Simulation summary

Y$_2$InN$_3$ (space group #12)
functional: SCAN
remark: doubtful: it includes the strain energy of another functional's geometry
ΔE vs. Immm order: -2.060 meV per atom

CsCl-type InLa
functional: rev-vdW-DF2
calculated energy band gap: 0.00 eV

PdCoNi$_6$ (space group #123)
functional: DFT (PBE)
density of states within about 0.2 eV of the Fermi energy: 1.408 states/eV per atom
spin polarization near E$_F$: -74.39 %
highest spin moment of any atom: 1.877 Bohr magnetons

Cu (space group Fm-3m)
functional: r2SCAN meta-GGA
elastic tensor component C$_{44}$: 89.43 GPa
measured: C44 = 75.1 GPa (A1, single crystal, 298 K, adiabatic)

51R-silicon carbide, (0001)-plane biaxial strain: +2%, cell clamped out of plane
functional: GFN1-xTB (tight binding)
calculated energy band gap: 2.22 eV
measured: unstrained SiC (4H, P63mc): band gap = 3.26 eV (below 5 K)

W$_4$SeS$_7$ (space group #160), (0001)-plane biaxial strain: +1%, cell clamped out of plane
functional: DFT-LDA
energy relative to the unstrained structure: 3.202 meV per atom
direction-averaged in-plane stress σ$_{ip}$ (positive for tension): 2.995 GPa

B$_4$N$_3$P (space group #187)
functional: rev-vdW-DF2
remark: without LO-TO splitting
highest Γ-point phonon frequency: 1646 cm-1

Li3N (space group P6/mmm)
functional: DFT-LDA
calculated energy band gap: 1.18 eV
measured: band gap = 2.2 eV (300 K)

Cs$_3$TaO$_8$ (space group #121), (110)-plane biaxial strain: +3%, cell clamped out of plane
functional: r2SCAN meta-GGA
electron effective mass: 1.12 mₑ

Mg$_2$OsH$_6$ (space group #225)
functional: PET-OMAD-S (machine-learned potential)
mean atomic volume: 8.0 Å3/atom

Ti$_2$SiGe (space group #12)
functional: DFT (PBEsol)
remark: without LO-TO splitting
highest Γ-point phonon frequency: 351 cm-1

Sc$_3$Al$_2$InN$_6$ (space group #157)
functional: rev-vdW-DF2
hole effective mass (harmonic mean over directions): 1.309 mₑ

WMoSe$_2$Te$_2$ (space group #187), under biaxial strain of -0.5% in the (0001) plane
functional: r2SCAN+D3(BJ)
mean atomic volume: 22.7 Å3/atom

RuNiCo (space group #44)
functional: DFT (PBE)
crystal density: 10.36 g/cm^3
mean nearest-neighbor separation: 2.511 Å
a: 2.588 Å
b-axis length: 3.576 Å
c: 7.573 Å
mean bond length between the Ni site and its 12 nearest neighbours: 2.549 Å

TaNb$_2$V$_3$N$_6$ (space group #6)
functional: PET-OMat-S (machine-learned potential)
mean atomic volume: 9.9 Å3/atom

KLaTi$_2$O$_6$ (space group #123)
functional: DFT (PBEsol)
a: 3.886 Å
c: 7.805 Å
crystal density: 5.208 g/cm^3
mean nearest-neighbor separation: 2.092 Å

HfGe$_2$TiO$_8$ (space group #12), under biaxial strain of +1% in the (010) plane
functional: r2SCAN meta-GGA
distance from titanium to the furthest atom in its first coordination sphere: 2.049 Å
relative change in the (010) interplanar spacing: -0.597 %

Pb$_3$ZrTi$_2$O$_9$ (space group #6)
functional: DFT (PBEsol)
ΔE$_f$: -2.46 eV per atom

Sn$_4$O$_7$Te (space group #25), lattice fixed to that of Zr$_4$O$_7$Te
functional: r2SCAN meta-GGA
density of states within about 0.4 eV of the Fermi energy: 0.115 states/eV per atom

LuScAl$_4$O$_8$ (space group #12)
functional: r2SCAN meta-GGA
remark: doubtful: it includes the strain energy of another functional's geometry
ΔE$_f$: -3.04 eV per atom

ferruccite (sodium fluoroborate) (space group #63)
functional: HSE06@PBE
calculated min. direct gap: 10.32 eV

wurtzite ZnSe (space group P63mc)
functional: DFT (PBE)
crystal density: 5.099 g/cm^3
mean nearest-neighbor separation: 2.479 Å
a: 4.043 Å
c: 6.640 Å
mean bond length between the Se site and its 4 nearest neighbours: 2.481 Å
measured: density = 5.26 g/cm³ (wurtzite, 300 K), a = 3.996, c = 6.55 Å (wurtzite)

AgI (silver(I) iodide) (space group #216), relaxed from I$\bar{4}$m2
functional: DFT-LDA
remark: doubtful: it includes the strain energy of another functional's geometry
energy relative to the P4/nmm phase: 9.39 meV per atom

Ru$_3$Pt (space group #25)
functional: DFT-LDA
mean atomic volume: 13.5 Å3/atom

Cd$_6$S$_3$SeTe$_2$ (space group #156)
functional: PET-OMat-S (machine-learned potential)
remark: without LO-TO splitting
highest Γ-point phonon frequency: 269 cm-1

Cd₃SSeTe (space group P3m1)
functional: Stillinger-Weber (force field)
Hill shear modulus: 27.52 GPa
Young's modulus (Voigt–Reuss–Hill average): 69.78 GPa
elastic tensor component C$_{11}$: 86.02 GPa
elastic tensor component C$_{12}$: 31.08 GPa
elastic tensor component C$_{13}$: 30.03 GPa
elastic tensor component C$_{33}$: 96.77 GPa

Ba2SiN2Cl2 (space group C2/m)
functional: HSE06 hybrid DFT
calculated min. direct gap: 4.188 eV

InGaBN$_3$ (space group #8)
functional: GW (G₀W₀@PBE)
calculated min. direct gap: 2.249 eV

cristobalite-type BPO4 (space group I-4), +1.6% biaxial strain in the (001) plane, other dimensions held
functional: mBJ
electron effective mass: 0.70 mₑ

HfZr$_2$Mn$_2$Ge$_6$ (space group #59)
functional: DFT (PBE)
highest spin moment of any atom: 2.040 Bohr magnetons

Mg$_2$CdZnO$_4$ (space group #99)
functional: MACE-MPA-0 (machine-learned potential)
remark: without LO-TO splitting
highest Γ-point phonon frequency: 531 cm-1

Ba2BiSbS6 (space group C2/m), +1.5% uniaxial strain along [100]
functional: DFT (PBE)
distance from bismuth to the furthest atom in its first coordination sphere: 2.793 Å
mean transverse strain ε$_{trans}$: -0.521 %